Formula & Symmetry & Method & Volume [Å³ per atom] \\
\hline
lithium mercury oxide Li$_2$Hg$_3$O$_3$ & Cm, no. 8 & DFT-r2SCAN & 16.5 \\
TmNi3BeB & P6/mmm, #191 & DFT-PBE & 11.7 \\
ruthenium tin arsenide Ru$_3$Sn$_4$As$_3$ & Im$\bar{3}$m, no. 229 & DFT-r2SCAN & 19.0 \\
barium copper titanium sulfide BaCuTiS$_3$ & Cmcm, no. 63 & DFT-r2SCAN & 20.5 \\